Calculated properties

thermal ALD of Ir on Ir(111) from Ir(Me-amd)(CO)2, then CH3CH2I, then H2 (doses: 10 Pa for 2 s then 100 Pa for 10 s then 100 Pa for 10 s, with 5 s purges, Me-amd: N,N'-dimethylacetamidinate) was studied in a mean-field microkinetic model on RPBE//rev-vdW-DF2 (worse than guessing on published processes) (remark: this model missed its lab check; the model has no sink for the precursor's carbon, so any that stays limits growth; no growth of Ir, with solid C favoured; that may be false, as this functional puts deposition too far uphill; not yet steady), where its net Ir atom uptake per ALD cycle at 100 °C equals 0.00 atoms/nm².
Within a mean-field microkinetic model on optB88-vdW//rev-vdW-DF2 (worse than guessing on published processes), thermal ALD of IrSi on Si-terminated IrSi(011) (axes b < a < c) from IrH(PF3)4, then SiH2I2 (doses: 10 Pa for 2 s then 100 Pa for 10 s, with 5 s purges) (remark: this model missed its lab check; growth from the precursor alone may be false; saturation is unsure, as dense layers rebuild the surface; no growth of IrSi, with solid SiP favoured; that may be false, as this functional puts deposition too far uphill; not yet steady) is found to have a net Ir atom uptake per ALD cycle at 300 °C of 0.019 atoms/nm² and a net Si atom uptake per ALD cycle at 300 °C of 0.032 atoms/nm².